First-principles data

1. Ti2Rh9Cu (space group P4/mmm), Va_Cu×, supercell size: 48 atoms, reference: pure elements: PET-OMAD-S (machine-learned potential) defect formation energy 1.68 eV
2. NbPt9Zn2 (space group P4/mmm), Va_Pt× (site 2 of 4), supercell size: 24 atoms, reference: pure elements: r²SCAN+SOC (remark: doubtful: it includes the strain energy of another functional's geometry) defect formation energy 1.23 eV
3. Be3SeS2 (space group C2/m): sX-LDA calculated band-gap energy 3.94 eV
4. SrWO4 (space group Cmc21), (010) surface, 14.5 Å film: PBEsol surface energy σ 0.35 J m⁻²
5. Au2AgZn (space group P4/mmm), (110) surface, thickness t = 6.3 Å: PBEsol surface energy σ 1.07 J m⁻²
6. WMo2SnS8 (space group P3m1), Va_Mo× (site 2 of 2), 36-atom host supercell: rVV10 DOS near EF (about ±0.4 eV) 0.155 states/eV per atom
7. CaScCu2Ga2 (space group P-3m1): r²SCAN+SOC DOS near EF (about ±0.4 eV) 0.460 states/eV per atom
8. Ga3AlBAs5 (space group Imm2): HSE06 (remark: doubtful: it includes the strain energy of another functional's geometry) enthalpy of formation -0.31 eV atom⁻¹